When a N dopant on an O site (N(O)) in cuprite dicopper oxide is calculated with DD-RSH-CAM (remark: this charge state isn't settled), the distance between N and its nearest neighbor Cu in the +1 charge state is 1.82 Å, the off-center displacement of N (charge state +1) is 0.02 Å, the distance between N and its nearest neighbor Cu in the 0 charge state is 1.81 Å, the off-center displacement of N (charge state 0) is 0.02 Å, the distance between N and its nearest neighbor Cu in the -1 charge state is 1.81 Å and the off-center displacement of N (charge state -1) is 0.01 Å.